Within HSE06+D3(BJ), AuGaTe2 in P1 is found to have a computed widest gap near the Fermi level of 0.437 eV and a computed gap between filled and empty levels of 0.437 eV.
Within mTASK, the neutral point defect Vac_Hg in SrHgO₂ in R3̄m, rhombohedral (cell size N_atoms = 28) (remark: doubtful) is found to have a computed widest gap near the Fermi level of 2.623 eV.
The neutral point defect U_Cd in β-UCdO₄ (cell size N_atoms = 24) was studied in DFT-HSE06 (remark: doubtful), where its computed widest gap near the Fermi level equals 1.293 eV.
Within DFT-r2SCAN, Li14P2N6O3 in P-3 is found to have a computed widest gap near the Fermi level of 4.524 eV and a computed gap between filled and empty levels of 4.524 eV.